RbBa2GaSe4 (Pnma, #62)
functional: r2SCAN
net spin moment: 0.0 μB per atom

PdIn (Pm-3m)
functional: PBEsol
net spin moment: 0.0 μB per atom

Mn2Si (P4/nmm, #129)
functional: r2SCAN
net spin moment: 0.0 μB per atom

Sr4IrIn (C2/c, #15)
functional: r2SCAN
net spin moment: 0.0 μB per atom

Ba2Mg12Ge7 (P-6)
functional: HSE06
net spin moment: 0.0 μB per atom

Mo2Co (I4/mcm, #140)
functional: PBEsol
net spin moment: 0.0 μB per atom

CaBC5 (Amm2, #38)
functional: PBEsol
net spin moment: 0.0 μB per atom

iron(IV) fluoride (C2/c, #15)
functional: r²SCAN+U
net spin moment: 0.0 μB per atom